Calculated properties

Task: estimate the HSE06 result for a B dopant on a C site (BC) in Rb2CN2 (rubidium carbodiimide) (C2/m) (1 out of 7).
Answer: calculated maximum bandgap in the neighbourhood of the Fermi energy 2.305 eV, calculated occupied-unoccupied gap 1.692 eV, total magnetic moment per cell 1 μB and max. atomic spin moment ms 0.281 μB

Task: estimate the rev-vdW-DF2 result for a (110)-oriented Ca2Sr5 surface (C2/m) (10.6-Å-thick slab).
Answer: density of states N(E) averaged over approximately EF ± 0.2 eV 1.326 states/eV per atom

Task: estimate the TASK result for a neutral Ga vacancy (11-fold site) in BaNi4Ga6 (P-6m2) (33-atom cell).
Answer: density of states N(E) averaged over approximately EF ± 0.4 eV 0.429 states/eV per atom

Task: estimate the HSE06 result for a neutral Cu interstitial in W2TiMoTe8 (Pmm2) (24-atom cell, from the pure elements) (remark: doubtful: it includes the strain energy of another functional's geometry).
Answer: E_f 1.20 eV

Task: estimate the PBEsol result for AlMg2SbO6 (R3).
Answer: mean atomic volume 10.1 Å³/atom

Task: estimate the r²SCAN+SOC result for MoNb4HfN6 (R3).
Answer: density of states N(E) averaged over approximately EF ± 0.4 eV 0.181 states/eV per atom

Q: What does PBEsol give for a neutral As vacancy (VAs) (site 2 of 4) in Al3In3As4Sb2 (Cm) (relative to the pure elements, supercell of 36 atoms) (remark: doubtful)?
A: The E_f is 2.46 eV.

Task: estimate the PBEsol result for Co2RhIrZr4 (Amm2).
Answer: incompressibility 173 GPa

Q: What does SCAN give for a Pt dopant on a Mg site (PtMg) in ringwoodite (magnesium orthosilicate) (1 out of 16)?
A: The total magnetic moment per cell is 2 μB and the max. atomic spin moment ms is 1.293 μB.

Q: What does HSE06 give for PdCo3 (P6_3/mmc)?
A: The calculated energy band gap is 0.00 eV.

Task: estimate the PET-OMAD-S (machine-learned potential) result for Al2Au4Sr3 (C2/m).
Answer: ΔHf -0.66 eV/atom

Task: estimate the vdW-DF3-opt2 result for the (010) surface of Ba6NO3F2 (C2/m) (11.7 Å film).
Answer: workfunction 2.47 eV

Q: What does r2SCAN give for a (110)-oriented Cu2MgSiS2Se2 surface (Fmm2) (13.8-Å-thick slab)?
A: The electron affinity χ is 4.16 eV.

Q: What does PBEsol give for a (100)-oriented slab of Co3Ru2 (approx. thickness: 11 Å, orientation: {211} (parent cubic basis), substitution: Ag for outermost Ru) (remark: doubtful)?
A: The net magnetic moment μ is 0.40 Bohr magnetons per atom.

Q: What does PBEsol give for Ni4SrO8 (R-3m) (remark: doubtful: the cell is unstable against strain in DFT)?
A: The C11 is 143.5 GPa, the C12 is 159.8 GPa, the C13 is 37.80 GPa, the C33 is 117.8 GPa and the C44 is 6.88 GPa.

Task: estimate the PET-OMAD-S (machine-learned potential) result for BiCdRbBrCl5 (P1).
Answer: S-wave velocity of the polycrystalline material 1.099 km/s and elastic Debye temperature θD 113.9 K